Calculated properties

Formula, Method, Remark, "ETS − EIS, with the reactants adsorbed separately as the initial state [eV]"
surface reaction Si3H8* + F* → SiH3SiH2SiH2* + HF* on the Si-terminated (111) surface of C54 TiSi2, rev-vdW-DF2, this method missed its lab check, 1.47